Calculated properties

1. TiN (Fm-3m), ordered alloy with Si on 1 of 8 Ti sites, neutral Ti7SiN8 cell of symmetry Fm-3m, in tension along [100], other stresses relaxed: RPBE true tensile stress (at 10.6% tensile strain) 26.3 GPa, true tensile stress (at 11.2% tensile strain) 26.0 GPa, true tensile stress (at 12.5% tensile strain) 24.7 GPa
2. (101) surface of α-cristobalite SiO2 with 4.9 Q³ silanols/nm², band of the skeletal bend at O bonded to C and Ru (mixed with the skeletal bend at Ru bonded to four O; one mode per cell) at the reacting site after the step O-Ru(C5H5)* + HCOOH → O-Ru(O2CH)* + CpH (earlier: RuCp2 binds at O-H and loses Cp as CpH), 1.6 nm² cell: rev-vdW-DF2 (remark: not checked against measurements; the product may have lower forms) infrared intensity (per cell, field normal to the surface) 23 km/mol
3. 2×1-reconstructed Ge(001), otherwise H-terminated, reaction SiH2CH3* → SiH* + CH4(g) (elimination from an adsorbed fragment; the group's CH3 leaves with one of its own H atoms) at the two atoms of one dimer (Ge-SiH2CH3 and Ge-H), 2.56 nm² cell: RPBE//r²SCAN+rVV10 (remark: not checked against measurements) activation barrier (largest rise from a minimum to a saddle) 2.79 eV
4. Si on C's site near the interface of Al2O3 on 4H-SiC(0001), 3.2 Å into the 4H-SiC from interface 2, the C face, (000-1), of 4H-SiC against Al2O3, at a site bonded to 4 Si: hybrid DFT (HSE06) (remark: one site in one model; this method missed its lab check; includes rebonding) mass-weighted displacement ΔQ between the charge states (0/-2) 12.2 amu^½ Å
5. the reaction COH* → OH* + C* on Al/Ru-terminated RuAl(110): optB88-vdW//rev-vdW-DF2 (remark: not checked against measurements) reaction energy (each species adsorbed separately) -0.53 eV
6. Si dangling bond (backed by three C) with B in place of the Si near the interface of SiO2 on the polar faces of 4H-SiC (model 3), 0.7 Å into the 4H-SiC from interface 1, the Si face, (0001), of 4H-SiC against SiO2: HISS (remark: one site in one model; one charge is only metastable; the same calculation in HSE06 missed its lab check) transition level above valence band of 4H-SiC (-1/-2) 4.25 eV
7. gas-phase ligand exchange Rh(hfac)(CO)2 + SiH2Cl2 → RhH(CO)2 + SiHCl2OC(CF3)(CHC(CF3)(O)), hfac: hexafluoroacetylacetonate: PW6B95-D3(BJ)//ωB97X-D3(BJ) (remark: not checked against measurements; the saddle lies below the separated products) activation enthalpy at 298 K (from separated reactants, singlet path) 78.6 kJ/mol
8. zinc-blende GaAs (F-43m), Ga on As's site next to S on As's site, charge -1, atom: S with 4 Ga at 2.42 to 2.59 Å, part of the defect: r²SCAN ΔSCF (remark: such values missed their lab check, which had only other elements; one k-point can split like atoms by about 0.3 eV) core-level S 2p binding-energy shift (relative to S on As's site at charge +1) -0.58 eV, initial-state part of the S 2p shift (relative to S on As's site at charge +1) -0.58 eV, final-state (screening) part of the S 2p shift (relative to S on As's site at charge +1) 0.00 eV